We ran PBE on Ga2Au(110) [Fm-3m] (8.8 Å film) and found that its γ_surf is 0.65 J m-2.
We ran LDA on ordered Zr0.5Ti0.5GeSi(100) [C2] (8.7 Å film) (remark: doubtful: it includes the strain energy of another functional's geometry) and found that its γ_surf is 1.73 J m-2.
We ran PBEsol on ZrHfCN(11-20) [R3m] (8.2 Å film) (remark: doubtful: it includes the strain energy of another functional's geometry) and found that its γ_surf is 3.41 J m-2.
We ran PBEsol on CaF2-type nickel disilicide(111) (12.4 Å film) and found that its γ_surf is 1.20 J m-2.
We ran PBEsol on the (100) surface of TaMo [Cmmm] (6.4 Å film) and found that its γ_surf is 3.66 J m-2.
When wurtzite gallium nitride(10-10) [P6_3mc] (13.9 Å film) is calculated with revPBE (remark: doubtful: it includes the strain energy of another functional's geometry), the γ_surf is 1.54 J m-2.
We ran PBEsol on Al2Li3(10-11) [R-3m] (11.1 Å film) and found that its γ_surf is 0.93 J m-2.
We ran PET-OMAD-S (machine-learned potential) on the (11-20) surface of Hg2SSe [P3m1] (8.5 Å film) and found that its γ_surf is 0.15 J m-2.